Calculated properties

crystal & symmetry & method & result \\
\hline
W$_3$Mo & Pm$\bar{3}$n, #223 & PET-OMAD-S (machine-learned potential) & volume 16 Å³ per atom \\
MgBePb$_2$P$_4$ & I$\bar{4}$, #82 & DFT (LDA) & energy of formation 0.0 eV per atom \\